PET-OMAD-S (machine-learned potential) run on Mg4O3S (I-42m, No. 121), external pressure of 12 GPa finished: cell volume per atom = 11.6 Å^3/atom
GGA-PBEsol run on ScNbB2 (Amm2, No. 38) finished: ρ(300 K) = 29.7 μΩ-cm
GGA-PBEsol run on Ru6GeSi2 (P-62m, No. 189) (remark: without LO-TO splitting) finished: maximum zone-center phonon frequency (no LO-TO splitting) = 457 cm-1
PET-OMAD-S (machine-learned potential) run on Mg2Y3Al (P-3m1) finished: heat of formation = -0.22 eV/atom
RPA@r2SCAN run on V2Ni2PtPd (Pmm2, No. 25) finished: mixing energy relative to V2Pt3Pd and V2Ni3Pd in the Pmm2 structure = -15.06 meV atom⁻¹
MS2 run on SrPbSSe (P4/mmm, No. 123) finished: computed energy band gap = 0.97 eV
PET-OMAD-S (machine-learned potential) run on chalcopyrite MgSiAs2 (I-42d, No. 122) (remark: without LO-TO splitting) finished: maximum zone-center phonon frequency (no LO-TO splitting) = 385 cm-1
LDA run on Hf2Zr3NbN6 (P-62m, No. 189) finished: cell volume per atom = 11.2 Å^3/atom